According to HSE06, a neutral O monovacancy (V_{O}) (site 5 of 5) in Sc2HfSiO7 (Cm) (44 atoms per supercell) has an average outward breathing displacement of the defect's nearest neighbours of -0.033 Å and a maximum host-atom displacement Δr_max of 0.155 Å.
At the HSE06 level, the (010) surface of TiWO5 (Cm) (9.4 Å film) shows a surface energy of 0.80 J m⁻².
According to LDA, the (100) surface of Ni3Ge (I4/mmm) (3.6 Å film) (remark: doubtful: it includes the strain energy of another functional's geometry) has a surface energy of 2.40 J m⁻².
At the HSE06 level, a (0 1 0)-oriented surface of intermetallic NiBi3 (Pnma) (film thickness 8.2 Å) shows an electron work function of 4.17 eV.